| compound | symmetry | system | method | remark | result |
|---|---|---|---|---|---|
| (010) Fe2HfSi2 surface | Pbcm, no. 57 | slab thickness = 6.9 Å | vdW-DF-C09 | doubtful | D(E) averaged from about 0.2 eV below to about 0.2 eV above E_F 0.523 states/eV per atom; electron spin polarization in an energy window around E_F -1.84 %; maximum spin magnetic moment on a single atom 1.211 Bohr magnetons |
| FeMg2O6Ta | R3, no. 146 | - | SevenNet-0 (machine-learned potential) | not the ground state | compression modulus 154 GPa |
| In8Sn | I4/mmm | (001) surface, 5.0 Å film | rMS-RPBEl | - | vacuum work function 4.1 eV |
| Ca2Pd3Sb | P63/mmc, no. 194 | - | DFT-LDA | doubtful: it includes the strain energy of another functional's geometry | enthalpy of formation -0.8 eV atom⁻¹ |